{"formula": "F diffusion along the coincidence interface of W(110) with N-terminated TiN(111)", "case": "matched at 14:13 surface cells, rotated by 0.8°, TiN strained by 0.8% and -2.2%", "xc": "RPBE", "remark": "the same calculation in r2SCAN missed its lab check; an idealized interface", "E_m of the F–vacancy complex on W sites, ∥ [-111] [eV]": 2.50, "E_m of the F–vacancy complex on W sites, ∥ [1-12] [eV]": 2.50}